First-principles data

r²SCAN predicts that As on O's site in alpha-quartz SiO2 (space group P3221) (net spin 0 μB at charge +1 and 1 μB at charge 0) (remark: the spin is unsure; a lower state was found; such energies were too low in their lab check) has a classical (Franck-Condon) emission energy for radiative electron capture at charge +1 of 3.85 eV, a vertical defect-to-conduction-band transition energy, initial charge 0 of 5.83 eV, a vertical emission energy for recombination of a valence band hole with the defect in charge state 0 of 0.78 eV and a vertical absorption energy for exciting a valence band electron to the defect at charge +1 of 2.76 eV.
DD-r2SCAN predicts that interstitial Mo in wurtzite GaN (space group P63mc) (net spin 0 μB at charge +4 and 1 μB at charge +3, in a metastable form at charge +3) (remark: a lower electronic state was found; such values missed their lab check) has a classical (Franck-Condon) emission energy for radiative electron capture at charge +4 of 1.49 eV and a vertical absorption energy for exciting a valence band electron to the defect at charge +4 of 2.20 eV.
DD-r2SCAN gives Pd substituting for Hf in monoclinic hafnium(IV) oxide (space group P2₁/c) (N↑ − N↓ equivalent to 2 μB at q = +2 and 1 μB at q = +1) (remark: such values missed their lab check) a classical (Franck-Condon) emission energy for radiative electron capture at charge +2 of 4.83 eV.
r²SCAN gives Ge substituting for Si next to a N vacancy in beta-trisilicon tetranitride (space group P6₃/m) (3-fold Si-coordinated N site, mean distance 1.73 Å, total magnetic moment 0 μB for q = +3 and 1 μB for q = +2) (remark: one charge is never the lowest (negative U); one charge would lose its carrier to a band; such energies were too low in their lab check) a classical (Franck-Condon) emission energy for radiative electron capture at charge +3 of 2.91 eV and a vertical absorption energy for exciting a valence band electron to the defect at charge +3 of 2.08 eV.
HSE predicts that Pt substituting for Hf in hafnium zirconate (HfZrO₄) (space group Pc) (spin-polarized, total moment 1 μB at charge state -1 and 0 μB at charge state -2, not the lowest-energy structure but a metastable one at charge state -1) (remark: such energies were too low in their lab check) has a classical (Franck-Condon) emission energy for radiative electron capture at charge -1 of 2.27 eV and a vertical defect-to-conduction-band transition energy, initial charge -2 of 4.66 eV.
HISS predicts that a Ga vacancy in β-gallium sesquioxide (space group C2/m) (Ga site in a shell of 4 O, mean radius 1.84 Å, charge states -2 and -3 with net moments of 1 μB and 0 μB respectively, the -3 state being metastable) (remark: one charge is never the lowest (negative U); an unsure charge correction; the host also self-traps holes; such values missed their lab check) has a vertical emission energy for recombination of a valence band hole with the defect in charge state -3 of 1.65 eV and a vertical absorption energy for exciting a valence band electron to the defect at charge -2 of 4.48 eV.
HSE gives Br substituting for O in alpha-aluminum(III) oxide (spin-polarized, total moment 1 μB at charge state +2 and 0 μB at charge state +1, not the lowest-energy structure but a metastable one at charge state +1) (remark: one charge is never the lowest (negative U); such energies were too low in their lab check) a classical (Franck-Condon) emission energy for radiative electron capture at charge +2 of 5.73 eV and a vertical absorption energy for exciting a valence band electron to the defect at charge +2 of 2.38 eV.
HSE gives B substituting for Ge next to a Si vacancy in zinc-blende SiGe (chemically ordered alloy, total spin moment of 2 μ_B in the -1 charge state and 1 μ_B in the -2 charge state) (remark: the spin is unsure; the pair isn't bound at some charges; such energies were too low in their lab check) a classical (Franck-Condon) emission energy for radiative electron capture at charge -1 of 0.07 eV, a vertical defect-to-conduction-band transition energy, initial charge -2 of 0.40 eV, a vertical emission energy for recombination of a valence band hole with the defect in charge state -2 of 0.70 eV and a vertical absorption energy for exciting a valence band electron to the defect at charge -1 of 1.02 eV.